- Hf3ZrSe8, free-standing 2D crystal, +3% uniaxial strain along a shortest lattice vector: HSE03 electron affinity 4.92 eV
- titanium orthosilicate (space group Pmc21): DFT-PBEsol (remark: doubtful) electron band mass 2.17 m₀
- TlGaS2, sheet, on the lattice of TlGaSe2: DFT-PBE (remark: doubtful) ionisation energy 5.80 eV
- Ca4SbAs (space group I4mm): PBE+D3 lowest Γ-point phonon frequency excluding acoustic modes (imaginary reported as negative) 78.84 cm⁻¹